We ran PBEsol on HgSnSeTe (space group P4/mmm, tetragonal) and found that its density of states within about 0.2 eV of the Fermi level is 0.375 states/eV per atom and its mean Fermi velocity is 6.540 10⁵ m/s.

We ran LDA (VWN) on RuCoGeSi (space group P4mm, tetragonal) and found that its density of states within about 0.2 eV of the Fermi level is 0.531 states/eV per atom.

We ran r2SCAN on NbTa (space group R-3m, rhombohedral) (on the lattice of NbMo) and found that its density of states within about 0.2 eV of the Fermi level is 1.140 states/eV per atom.

We ran PBE on MgCd (space group Fd-3m) (on the lattice of LiCd) and found that its density of states within about 0.2 eV of the Fermi level is 0.329 states/eV per atom and its mean Fermi velocity is 11.27 10⁵ m/s.

We ran PBEsol on W4N3 (space group I4/mmm, tetragonal) and found that its density of states within about 0.2 eV of the Fermi level is 0.668 states/eV per atom.

We ran RPBE+SOC on BaCdSn2 (space group Amm2, orthorhombic) and found that its density of states within about 0.2 eV of the Fermi level is 0.437 states/eV per atom.

When Ge2Ga2Te5 (space group P-3m1, trigonal) (+2.4% biaxial strain in the (0001) plane) is calculated with LDA (remark: doubtful), the density of states within about 0.2 eV of the Fermi level is 0.413 states/eV per atom.

We ran LDA on Au (space group Im-3m, cubic) and found that its density of states within about 0.2 eV of the Fermi level is 0.275 states/eV per atom and its mean Fermi velocity is 14.25 10⁵ m/s.

We ran PBE+D3 on InGaPSb (space group Pmn21) (on the lattice of InGaAsSb) (remark: doubtful) and found that its density of states within about 0.2 eV of the Fermi level is 0.030 states/eV per atom.

When rutile-type WO2 (+0.8% biaxial strain in the (001) plane) is calculated with PBEsol, the density of states within about 0.2 eV of the Fermi level is 0.281 states/eV per atom, the energy relative to the unstrained cell is 2.829 meV/atom and the mean in-plane stress, positive in tension is 5.444 GPa.

We ran PW91 on Ge3Si2C (space group I-4m2) (remark: doubtful) and found that its density of states within about 0.2 eV of the Fermi level is 0.051 states/eV per atom.

When FeNi (space group R-3m) is calculated with PBE, the density of states within about 0.2 eV of the Fermi level is 0.904 states/eV per atom, the mean Fermi velocity is 3.456 10⁵ m/s, the spin polarisation near the Fermi level is -61.36 % and the largest spin moment on one atom is 2.549 μB. In experiments on Fe0.5Ni0.5 (alloy, Fm-3m), the ordered moment is 2.54 μB (single crystal, for Fe, 300 K, disordered, neutron scattering).

When sudburyite (PdSb) (space group P63/mmc) is calculated with PBEsol, the density of states within about 0.2 eV of the Fermi level is 0.466 states/eV per atom.

When B11 TiAg (space group P4/nmm, tetragonal) (-0.8% biaxial strain in the (110) plane) is calculated with PBE, the density of states within about 0.2 eV of the Fermi level is 0.453 states/eV per atom, the mean Fermi velocity is 3.906 10⁵ m/s, the energy relative to the unstrained cell is 0.707 meV/atom and the mean in-plane stress, positive in tension is -0.892 GPa.

We ran optB88-vdW on SnGe3 (space group P-4m2, tetragonal) and found that its density of states within about 0.2 eV of the Fermi level is 0.081 states/eV per atom.

When TaAl (space group P4/mmm, tetragonal) (+2% uniaxial strain along [001], other dimensions held) is calculated with PBE (remark: doubtful), the density of states within about 0.2 eV of the Fermi level is 0.349 states/eV per atom.

We ran PBEsol on MgAl3 (space group Cmmm, orthorhombic) (-3% biaxial strain in the (001) plane) and found that its density of states within about 0.2 eV of the Fermi level is 0.373 states/eV per atom and its mean in-plane stress, positive in tension is -4.552 GPa.

When a two-dimensional (2D) nanosheet of VSnSe3S (+1.6% biaxial strain in its plane) is calculated with PBE (remark: doubtful), the density of states within about 0.2 eV of the Fermi level is 0.406 states/eV per atom and the spin polarisation near the Fermi level is 51.81 %.

We ran PBE on TaGeSi (space group I4mm, tetragonal) and found that its density of states within about 0.2 eV of the Fermi level is 0.276 states/eV per atom.

When AgIn (space group R-3m) is calculated with r2SCAN, the density of states within about 0.2 eV of the Fermi level is 0.350 states/eV per atom.

When WCrRu2N4 (space group P3m1, trigonal) is calculated with PBEsol (remark: not the ground state), the density of states within about 0.2 eV of the Fermi level is 0.696 states/eV per atom, the spin polarisation near the Fermi level is 19.99 % and the largest spin moment on one atom is 1.784 μB.

We ran SCAN on TiTaW6 (space group Pmmm) (+1.6% biaxial strain in the (001) plane) and found that its density of states within about 0.2 eV of the Fermi level is 0.512 states/eV per atom.

When a sheet of SrZrTe6 is calculated with r2SCAN, the density of states within about 0.2 eV of the Fermi level is 0.349 states/eV per atom.

When Cu4S2TeSe (space group P-6m2, hexagonal) is calculated with AM05, the density of states within about 0.2 eV of the Fermi level is 0.687 states/eV per atom.

We ran r2SCAN on NiCu2Al2 (space group R3m, rhombohedral) (on the lattice of AgCu2Al2) and found that its density of states within about 0.2 eV of the Fermi level is 0.486 states/eV per atom.

We ran PBE on Sr2RuSnO6 (space group I4/m, tetragonal) and found that its density of states within about 0.2 eV of the Fermi level is 0.494 states/eV per atom, its spin polarisation near the Fermi level is -99.92 % and its largest spin moment on one atom is 1.402 μB.

We ran AM05 on SrCd2S3 (space group Cmmm, orthorhombic) and found that its density of states within about 0.2 eV of the Fermi level is 0.132 states/eV per atom.

When AlNbCo6 (space group P4/mmm, tetragonal) is calculated with r2SCAN, the density of states within about 0.2 eV of the Fermi level is 0.792 states/eV per atom, the spin polarisation near the Fermi level is -83.25 % and the largest spin moment on one atom is 1.544 μB.

When Pt2Mg3 (space group P6_3/mmc, hexagonal) is calculated with PBEsol, the density of states within about 0.2 eV of the Fermi level is 0.411 states/eV per atom.

We ran PBEsol on Hg2PF (space group R3m, rhombohedral) and found that its density of states within about 0.2 eV of the Fermi level is 0.215 states/eV per atom and its mean Fermi velocity is 5.433 10⁵ m/s.

When NiAs-type MoN (+4.5% uniaxial strain along [11-20], other dimensions held) is calculated with PBEsol, the density of states within about 0.2 eV of the Fermi level is 0.495 states/eV per atom, the mean Fermi velocity is 6.553 10⁵ m/s, the energy relative to the unstrained cell is 34.42 meV/atom and the uniaxial stress, positive in tension is 24.30 GPa.

When Re3SSe4Te (space group Cm) is calculated with PBE+D3(BJ), the density of states within about 0.2 eV of the Fermi level is 0.419 states/eV per atom.